DFT results

TaSF2 (P4/mmm) by PBEsol (remark: doubtful) → density of states within about 0.4 eV of the Fermi energy 0.438 states/eV per atom